Calculated properties

formula, symmetry, functional, result
chalcopyrite zinc silicon nitride, -, HSE06 hybrid DFT, calculated smallest direct gap 4.76 eV
Pt5SnGe, P4/mmm, r2SCAN meta-GGA, density 16.91 g cm⁻³; decomposition energy (negative if stable) -15 meV/atom; cohesive energy E_c 5.50 eV/atom; DOS(E_F) 0.12 per eV per atom
Ni3Ga3Ge4, Im-3m, r2SCAN meta-GGA, magnetic moment per atom 0.00 μ_B/atom
BaSiF6 (barium hexafluorosilicate), R-3m, HSE06 hybrid DFT, calculated smallest direct gap 10.30 eV; calculated E_g^SOC 10.30 eV